DFT results

TiSnPtS6 (space group P3m1, #156), +1.8% shear strain between [1-100] and [11-20] by rVV10 => shear stress 0.882 GPa
Ir2SnPb3 (space group Pn-3m, #224), +4.5% shear strain between [001] and [110] by LDA => shear stress 0.736 GPa